crystal, space group, case, method, remark, average transverse strain [%]
Sc6CdB2Sb, P4/mmm, +3.6% uniaxial strain along [001], DFT-PBEsol, -, -0.481
AlCu, P4/mmm, -1.5% uniaxial strain along [110], DFT-PBEsol, -, 0.559
RbMoRuAs2, I-4m2, +2.4% uniaxial strain along [110], DFT-PBE, -, -0.836
MgZrBi2, #166, +1% axial strain in the [0001] direction, DFT-PBEsol, -, -0.409
ordered Sn0.25Si0.25Ge0.5, #156, -1.5% axial strain in the [11-20] direction, DFT (LDA), -, 0.336
PdHfO3, #148, +2% axial strain in the [0001] direction, DFT-PBE, -, -0.557
Cu7In3, C2, -1% uniaxial strain along [010], DFT-PBE, doubtful, 0.347
Ti2CrN3, #164, +1.5% axial strain in the [0001] direction, DFT-PBE, -, -0.344
Ru3Co6Cu5, P3m1, +1% uniaxial strain along [0001], DFT-PBEsol, -, -0.226
PbSc2B2O7, #155, +2% axial strain in the [0001] direction, DFT-r2SCAN, -, -0.708
Ag7In3, #156, -0.8% axial strain in the [0001] direction, DFT-PBE, "doubtful: the k-mesh, or the interpolation on it, may be too coarse", 0.244
CdSc2Te4, #82, -1.5% axial strain in the [001] direction, DFT-r2SCAN, -, 0.594